Simulation summary

According to DFT (r2SCAN), LaZnSn2 in P4/nmm, tetragonal has a mean density of states in a window of roughly ±0.2 eV centred on EF of 0.402 states/eV per atom, a VRH shear modulus G of 33.85 GPa, a VRH Young's modulus of 85.17 GPa, an elastic stiffness constant C11 of 112.0 GPa, an elastic stiffness constant C12 of 37.04 GPa and an elastic stiffness constant C13 of 42.93 GPa. According to DFT (r2SCAN), SrAlPt2Ga4 in Amm2, orthorhombic (lattice parameters set to SrMgPt2Ga4 values) has a mean density of states in a window of roughly ±0.2 eV centred on EF of 0.351 states/eV per atom. At the rev-vdW-DF2 level, Sr4NiAu in P4/mmm shows a mean density of states in a window of roughly ±0.2 eV centred on EF of 0.633 states/eV per atom. According to BEEF-vdW, RuNiSn4 in R-3m, rhombohedral has a mean density of states in a window of roughly ±0.2 eV centred on EF of 0.575 states/eV per atom.